Calculated properties

A chemically disordered alloy of NiFeB in I4/mcm was studied in DFT-r2SCAN, where its volume equals 9 A^3/atom.